Computed values

According to DFT (PBEsol), the MnCo₂Ga₃(110) surface (space group P4/mmm, tetragonal) (5.9 Å film) has a magnetic moment per atom of 0.62 μ_B/atom. At the rev-vdW-DF2+SOC level, Pd₃NiCu₂ (space group P4/mmm, tetragonal) shows a magnetic moment per atom of 0.22 μ_B/atom. According to DFT (PBEsol), the (110) surface of Heusler Co2MnGa (space group Fm-3m) (6.0 Å film) has a magnetic moment per atom of 1.12 μ_B/atom. At the HISS level, the Co₂NiAl₃(112̄0) surface (space group P3m1, trigonal) (5.4 Å film) shows a magnetic moment per atom of 0.60 μ_B/atom. At the MS0 level, the Y₃MnAl₃Ge₂(101̄0) surface (space group P6̄2m, hexagonal) (11.9 Å film) (remark: not the ground state) shows a magnetic moment per atom of 0.34 μ_B/atom. At the DFT (PBEsol) level, the (001) surface of WIrCo2 (space group Cmcm) (8.3 Å film) shows a magnetic moment per atom of 0.27 μ_B/atom. At the hybrid DFT (HSE06) level, a (110)-oriented slab of RhCo (about 9 Å thick ({100} on the underlying cubic axes), with Al for the outermost Co) shows a magnetic moment per atom of 0.95 μ_B/atom. At the DFT (PBEsol) level, the LiSr₂RuO₆(100) surface (space group I4/m, tetragonal) (8.2 Å film) shows a magnetic moment per atom of 0.09 μ_B/atom.